Calculated properties

compound, symmetry, case, functional, remark, result
BaAu2GaSi, P4/nmm, "neutral Ga vacancy (VGa), 30-atom host supercell, chemical potentials taken from the elemental phases", PET-MAD-S 1.6 (machine-learned potential), -, E_form 0.95 eV
Ag2ZnGeSe4, I-4, "As substituting for Se, 1 in 16", AM05, doubtful: it includes the strain energy of another functional's geometry, substitution energy E_sub 1.33 eV
Ta2NbMoTe8, Imm2, -, r2SCAN+rVV10, -, DOS near EF (about ±0.4 eV) 0.612 states/eV per atom
Sr2CoPtO6, -, "(100) film, thickness ~8 Å, S replacing the outermost O atoms", LDA, -, magnetic moment 0.35 μB/atom
HgZn4S2Te3, R3m, "(11-20) surface, 6.2 Å film", HSE06, -, calculated VBM–CBM gap 2.38 eV
SrIrZnO5, C2/c, -, HSE06, -, DOS near EF (about ±0.4 eV) 0.006 states/eV per atom; highest spin moment of any atom 1.369 μ_B
ScSbSe2Te, Cm, -, HSE06+D3, -, calculated Eg (direct) 1.114 eV
USi3, Pm-3m, -, r2SCAN, -, DOS near EF (about ±0.2 eV) 0.687 states/eV per atom; average Fermi velocity 4.580 10⁵ m/s
Rb2NaMnF6, I4/mmm, "(100) surface, 5.9 Å film", HSE06, -, surface formation energy 0.38 J m-2
ScZrRuCo, F-43m, "(110) surface, 8.9 Å film", r2SCAN, -, surface formation energy 2.12 J m-2
V3WAl2C2, P3m1, "neutral vanadium-on-Al antisite defect (next to 6 Al, 3 V and 3 W), periodic cell with 32 atoms", r2SCAN, -, DOS near EF (about ±0.4 eV) 0.557 states/eV per atom
IrCo3Si2, Pmc21, -, HSE06, -, DOS near EF (about ±0.4 eV) 0.214 states/eV per atom; electron spin polarization in an energy window around EF -5.55 %; highest spin moment of any atom 1.642 μ_B
Fe5Pt3, Cmmm, "Pd dopant on a Pt site (PdPt) (next to 8 Fe and 4 Pt), substitution level 1/12", PBEsol, -, substitution energy E_sub 0.29 eV
CuAl2O4 spinel, -, "neutral Cu-on-Al antisite defect (CuAl), periodic cell with 28 atoms", PBEsol, -, electron spin polarization in an energy window around EF -41.23 %; total magnetic moment per cell 2.134 μ_B; highest spin moment of any atom 0.510 μ_B
CaZn2Al2, Cmme, "Tl dopant on an Al site (TlAl) (5-fold site), substitution level 1/12", PET-MAD-S 1.6 (machine-learned potential), -, substitution energy E_sub 0.35 eV
ZrS2, R-3m, -, r2SCAN+D3(BJ), -, volume 23.2 Å³ per atom
LaY4P5, Immm, -, PBEsol, without LO-TO splitting, maximum zone-center phonon frequency (no LO-TO splitting) 305 cm⁻¹
Sc2SbSe, P-6m2, "As dopant on a Sb site (AsSb), substitution level 1/12", r2SCAN, -, substitution energy E_sub -0.94 eV
Zr4CuGa, I422, "neutral Cu-on-Zr antisite defect (CuZr), 24-atom host supercell, chemical potentials taken from the elemental phases", HSE06, doubtful: it includes the strain energy of another functional's geometry, E_form 1.37 eV
Sc6Se2S3, C2/m, "Cl substituting for S (site 2 of 2), 1 in 9", PBEsol, -, substitution energy E_sub 1.73 eV
AlB2P3, P3m1, "neutral Al vacancy (VAl) (site 1 of 2), periodic cell with 36 atoms", r2SCAN, -, average nearest-neighbor outward relaxation at the defect site -0.270 Å; max. displacement of host atoms 0.343 Å
YScAsSe, R3m, "neutral Se vacancy (VSe), 52-atom host supercell, chemical potentials taken from the elemental phases", optB86b-vdW, doubtful: it includes the strain energy of another functional's geometry, E_form 4.59 eV
orthorhombic LaTaO4, -, "Pd dopant on a Ta site (PdTa), dopant: Pd, 12.5%", r2SCAN, "doubtful: the cells may be in different spin or electronic states, so their differences needn't come from the stated change", highest spin moment of any atom 0.551 μ_B
CaHOF, Pmn21, "(100) surface plane, film thickness 10.6 Å", rVV10, -, electron affinity χ 1.95 eV